Cd$_2$Mg$_2$STe$_3$ (Cm), -3.6% biaxial strain in the (001) plane | DFT (PBEsol) | energy difference ΔE with respect to the unstrained lattice 13.13 meV atom⁻¹ | average in-plane stress (tensile positive) -1.901 GPa
Se2S (C2), +1% biaxial strain in the (010) plane, other dimensions held | r2SCAN+D3(BJ) (remark: doubtful: it relaxed to a cell whose proportions differ from the given one's by over 8%) | energy difference ΔE with respect to the unstrained lattice 1.215 meV atom⁻¹ | average in-plane stress (tensile positive) 0.729 GPa
zinc-blende CdTe (F$\bar{4}$3m), +0.8% uniaxial strain along [110] | DFT-LDA | energy difference ΔE with respect to the unstrained lattice 0.263 meV atom⁻¹ | uniaxial stress (tension positive) 0.334 GPa
PbGe$_2$Te$_3$ (Cm), -1% biaxial strain in the (001) plane | SevenNet-0 (machine-learned potential) | energy difference ΔE with respect to the unstrained lattice 0.891 meV atom⁻¹ | average in-plane stress (tensile positive) -0.494 GPa
beta-MoSi$_2$, +1.8% shear strain between [1-100] and [0001] | DFT (PBEsol) | energy difference ΔE with respect to the unstrained lattice 1.996 meV atom⁻¹ | stress in shear 2.680 GPa
HfPdNi2Ge2 (P4mm), +2% biaxial strain in the (001) plane | PET-OMat-S (machine-learned potential) | energy difference ΔE with respect to the unstrained lattice 5.160 meV atom⁻¹ | average in-plane stress (tensile positive) 2.691 GPa
LaFBr$_2$ (P6$_3$/mmc), +1.5% uniaxial strain along [11-20], other dimensions held | PET-MAD-S 1.6+D3(BJ) (machine-learned potential) | energy difference ΔE with respect to the unstrained lattice 1.709 meV atom⁻¹ | uniaxial stress (tension positive) 1.363 GPa
AlRu$_2$Si (Fm$\bar{3}$m), +1% uniaxial strain along [110], other dimensions held | PET-OMat-S (machine-learned potential) | energy difference ΔE with respect to the unstrained lattice 1.451 meV atom⁻¹ | uniaxial stress (tension positive) 3.562 GPa
vacancy-ordered double perovskite SnRb$_2$Br$_6$, +0.75% biaxial strain in the (001) plane | DFT (PBEsol) | energy difference ΔE with respect to the unstrained lattice 0.163 meV atom⁻¹ | average in-plane stress (tensile positive) 0.127 GPa
3R-WS$_2$ (R3m), +2.25% shear strain between [11-20] and [0001] | r2SCAN+D3(BJ)+SOC | energy difference ΔE with respect to the unstrained lattice 0.463 meV atom⁻¹ | stress in shear 0.366 GPa
SiO$_2$ (Cc), +1.6% biaxial strain in the (010) plane | DFT (PBEsol) | energy difference ΔE with respect to the unstrained lattice 1.768 meV atom⁻¹ | average in-plane stress (tensile positive) 1.177 GPa
kawazulite (Bi$_2$Te$_2$Se), +1.8% shear strain between [11-20] and [1-100] | r2SCAN+D3(BJ) | energy difference ΔE with respect to the unstrained lattice 0.937 meV atom⁻¹ | stress in shear 0.506 GPa
Bi$_2$Mg$_2$Sr (I4/mmm), -1% biaxial strain in the (001) plane | PBEsol+D3 | energy difference ΔE with respect to the unstrained lattice 1.408 meV atom⁻¹ | average in-plane stress (tensile positive) -0.790 GPa
CuTiHf (I4mm), +3% uniaxial strain along [100], other dimensions held | PET-OMat-S (machine-learned potential) | energy difference ΔE with respect to the unstrained lattice 8.390 meV atom⁻¹ | uniaxial stress (tension positive) 5.113 GPa
Sn5GeSi4C2 (Cm), +2% biaxial strain in the (001) plane | HSE06 hybrid DFT | energy difference ΔE with respect to the unstrained lattice 10.13 meV atom⁻¹ | average in-plane stress (tensile positive) 3.604 GPa
Sn2SiGe5 (Cm), +3% biaxial strain in the (001) plane, other dimensions held | DFT (PBEsol) | energy difference ΔE with respect to the unstrained lattice 18.96 meV atom⁻¹ | average in-plane stress (tensile positive) 3.798 GPa